a freestanding (100)-oriented ZrO2 thin film 6 cation layers thick, cut from the ferroelectric orthorhombic Pca2_1 phase (polar axis c, 1×2 cell, bare, doped with 1 Ta for Zr and 1 N for O per 51 Å² cell, dopants in the middle layers) was studied in r²SCAN+rVV10 (remark: not checked against measurements; the doped film is only metastable), where its solution energy, taking up monoclinic TaON and giving off monoclinic ZrO2 equals 0.540 eV per Ta and its vacuum-level step change abs(ΔE_vac(doped) − ΔE_vac(undoped)) equals 0.03 eV.

Within r²SCAN on r²SCAN+rVV10 geometries, a freestanding HfO2 membrane with (001) faces and 6 cation layers, derived from the monoclinic P21/c polymorph (Ta,N co-doped 2×1 cell, 1 Ta on Hf and 1 N on O per 53 Å² cell, bare, dopants in the middle layers) (remark: not checked against measurements) is found to have a solution energy, taking up monoclinic TaON and giving off monoclinic HfO2 of 0.536 eV per Ta and a vacuum-level step change abs(ΔE_vac(doped) − ΔE_vac(undoped)) of 0.23 eV.